We ran rev-vdW-DF2 on cyclo[C(CH(CH$_3$)$_2$)CH$_2$CH$_2$CH(CH$_3$)CHCH]* → cyclo[C(CH(CH$_3$)$_2$)CH$_2$CH$_2$C(CH$_3$)CHCH]* + H* on Ru(10$\bar{1}$1) and found that its d$_{TS}$(C-H), breaking bond is 1.55 Å, its transition-state imaginary-mode wavenumber with immobile slab atoms, sign dropped is 826 1/cm, its net Bader charge of the adsorbate at the transition state is -0.37 e and its zero-point energy contribution to the forward activation barrier is -0.11 eV.